* TiNbCAs (P-6m2): r2SCAN V/N 13.8 A^3/atom
* orthorhombic Au4PtBa (Cmmm, No. 65), at 2 GPa: HISS V/N 21.1 A^3/atom